Computed values

compound & space group & case & theory & remark & result \\
\hline
amorphous oxide with a metal composition of In:Ga:Zn = 1:1:2 & - & Zn atom (bonded to 4 O; to 5 O without the defect; 2.54 Å from the defect) at interstitial H (charge -1; as a hydroxyl; nearest metals Zn at 2.5 Å, Zn at 2.5 Å, Zn at 2.6 Å, Ga at 2.7 Å and In at 2.8 Å) & LAK on r2SCAN geometries & such values missed their lab check; a learned potential made the glass; metals trap two of the electrons, and in HSE06 such forms are almost never as stable as charge +1; includes a lasting rearrangement of the glass; the sign means little, as η is near 1 & quadrupole coupling C_Q of ⁶⁷Zn -18.7 MHz \\
monoclinic ZrO$_2$ & P2$_1$/c & Cl$_{\mathrm{i}}$ defect, under the most favourable growth conditions for the dopant, Δμ_Cl = -1.2 eV relative to the elemental phase & r2SCAN with HSE06 band edges & a lower state may be missing; an unsure finite-size correction; not checked against measurements & formation energy with Fermi level at valence band top (charge +3) 0.90 eV \\
w-GaN with 12.5% Ge and 4.17% compensating vacancies on the cation sublattice & - & fully relaxed, single Ga$_{40}$Ge$_6$N$_{48}$ SQS, single domain & DFT (r2SCAN) & not checked against measurements & elastic constant C11 335 GPa; elastic constant C12 120 GPa; elastic constant C13 86 GPa; elastic constant C33 367 GPa; elastic constant C44 92 GPa \\
amorphous In-Zn oxide (In:Zn = 1:3) & - & 13 non-hydroxyl O atoms (those within 4 Å of the defect) at interstitial H (charge +1; as a hydroxyl; nearest metals Zn at 2.4 Å, Zn at 2.5 Å, Zn at 2.6 Å, In at 2.7 Å and Zn at 2.8 Å) & DFT (r2SCAN) & not checked against measurements; a learned potential made the glass; includes a lasting rearrangement of the glass; without the cell's charged background, about 0.2 eV higher per unit of positive charge & mean initial-state O 1s binding-energy shift (relative to the same atoms without the defect) 0.05 eV \\
an adlayer of atomic N on Ni(111) & - & 0.85 nm² cell & RPBE//rev-vdW-DF2 & not checked against measurements; the surface itself rearranges & mean formation energy per adsorbate (9.4 per nm², against N2(g)) 0.44 eV \\
elementary step NH$_2$* + O* → NH* + OH* on Ir(111) & - & - & RPBE//rev-vdW-DF2 & - & activation barrier from the separately adsorbed reactants 1.09 eV \\
amorphous SiO2 with 4.1 OH per nm² & - & etch step (*O)Si(OH)3 + H2O(g) → *OH + Si(OH)4(g) (H2O breaking the last Si-O back bond, with a neighbouring group of the surface as the proton's relay; once the site has reacted with 1 H2O), at a site where one Si atom starts bonded to O at 1.61, O at 1.62, O at 1.63, O at 1.64 Å, 1.45 nm² cell & transition-state theory on HSE06-D3(BJ)//r2SCAN+rVV10 & r2SCAN+rVV10 missed its lab check on barriers; one patch of a glass that a learned potential made; one site of one small amorphous model; the products lie above the transition state; the surface is metastable, as it has a lower form & log10 of the rate of crossing the barrier in s⁻¹ (from the gas at 1 Torr, per free site, 25 °C) -10.4; log10 of the rate of crossing the barrier in s⁻¹ (from the gas at 1 Torr, per free site, 250 °C) -5.5; log10 of the rate of crossing the barrier in s⁻¹ (from the gas at 1 Torr, per free site, 600 °C) -2.8; log10 of the rate constant of crossing the barrier in s⁻¹ (from the adsorbed state, 25 °C) -8.6; log10 of the rate constant of crossing the barrier in s⁻¹ (from the adsorbed state, 250 °C) 0.1; log10 of the rate constant of crossing the barrier in s⁻¹ (from the adsorbed state, 600 °C) 4.6 \\
BN & F$\bar{4}$3m & [111] tensile deformation with full transverse and shear relaxation & DFT (r2SCAN) & - & transverse strain (perpendicular to the load and to [1-10], at 1% tensile strain) -0.1 %; transverse strain (perpendicular to the load and to [1-10], at 2.5% tensile strain) -0.2 %; transverse strain (perpendicular to the load and to [1-10], at 5% tensile strain) -0.3 %; transverse strain (perpendicular to the load and to [1-10], at 7.5% tensile strain) -0.5 %; transverse strain (perpendicular to the load and to [1-10], at 8.8% tensile strain) -0.6 %; transverse strain (perpendicular to the load and to [1-10], at 9.5% tensile strain) -0.6 % \\
antiparallel bilayer of boron phosphide on WS2 sliding from AbA Ba to AbA Cb stacking & - & site letters run upward, cations lowercase and anions uppercase, layers constrained to equal in-plane lattice constants & HSE06-D3(BJ) on r2SCAN+rVV10 geometries & not checked against measurements & change in the electrostatic potential step (vacuum above minus below) 119.9 mV; switchable 2D polarization (half the magnitude of the change in the vertical dipole per area) 0.531 pC/m \\
amorphous oxide with a metal composition of In:Ga:Zn = 2:1:3 & - & O atom (bonded to 3 In; to 3 In and 1 Zn without the defect; 2.76 Å from the defect) at an O vacancy holding two H (charge 0; as two H on metals; the missing O was bonded to 1 In and 2 Zn; nearest metals Zn at 2.2 Å, In at 2.2 Å, Zn at 2.4 Å, In at 2.9 Å and Zn at 3.2 Å) & DFT (r2SCAN) & such values missed their lab check; a learned potential made the glass & quadrupole coupling C_Q of ¹⁷O 5.29 MHz; field-gradient asymmetry η 0.12 \\
LuPdAl & P$\bar{6}$2m & - & r2SCAN+SOC & not checked against measurements; the lattice has imaginary phonons at 295 K in one or more functionals & product ρλ of resistivity and mean free path (constant mean free path, along a) 17.8 ×10⁻¹⁶ Ω m²; product ρλ of resistivity and mean free path (constant mean free path, along c) 7.80 ×10⁻¹⁶ Ω m²; product ρλ of resistivity and mean free path (constant mean free path, averaged over directions) 12.5 ×10⁻¹⁶ Ω m² \\
wurtzite BeO with 4.17% Mg on the cation sublattice & - & σ = 0, single SQS configuration, Be$_{46}$Mg$_2$O$_{48}$ & DFT (PBEsol) & not checked against measurements & static permittivity perpendicular to c (at fixed strain) 7.02; static permittivity along c (at fixed strain) 7.88; optical permittivity perpendicular to c 3.12; optical permittivity along c 3.19 \\